DFT results

r2SCAN+rVV10 predicts that Mg3WP4 [P-6m2, No. 187] has a density of 4.60 g/cm³, an energy above competing phases of 239 meV/atom, a cohesive energy of 3.93 eV/atom and a states at Fermi level of 0.29 per eV per atom.
rev-vdW-DF2 predicts that Au2AlP3S12 [P-42m, No. 111] has a density of 3.05 g/cm³ and an energy above competing phases of 33 meV/atom.
r2SCAN predicts that Gd3Nb4O3 [Cm, No. 8] has a density of 8.23 g/cm³, an energy above competing phases of 78 meV/atom, a cohesive energy of 6.41 eV/atom and a states at Fermi level of 0.61 per eV per atom.
r2SCAN+rVV10 gives CuTe [P4/nmm, No. 129] (spin polarisation off) a density of 7.00 g/cm³, a cohesive energy of 3.39 eV/atom and a states at Fermi level of 0.506 per eV per atom. When CuTe (Pmmn) is measured, the cohesive energy is 578 kJ/mol (heats of formation). When CuTe (orthorhombic, Pmmn) is measured, the density is 7.09 g/cm³ (298 K).
r2SCAN+rVV10 gives CrSn3P4 [P-1] a density of 5.52 g/cm³, a cohesive energy of 3.70 eV/atom and a states at Fermi level of 0.266 per eV per atom.
r2SCAN predicts that Ca2PdZrO6 [P21/m] has a density of 5.30 g/cm³, an energy above competing phases of 53 meV/atom and a cohesive energy of 5.69 eV/atom.
r2SCAN gives RaRhCuH6 [Pmmn, No. 59] a density of 6.28 g/cm³ and a cohesive energy of 3.09 eV/atom.
r2SCAN predicts that Ti4O4N [I4/m, No. 87] has a density of 4.92 g/cm³, an energy above competing phases of 50 meV/atom, a cohesive energy of 6.64 eV/atom and a states at Fermi level of 0.25 per eV per atom.